Calculations on the strontium carbide SrC8 (Fddd) with r2SCAN yield a reflectance (λ = 450 nm) of 54 %, a reflectance (λ = 550 nm) of 60 %, a reflectance (λ = 633 nm) of 62 % and a reflectance (λ = 650 nm) of 63 %.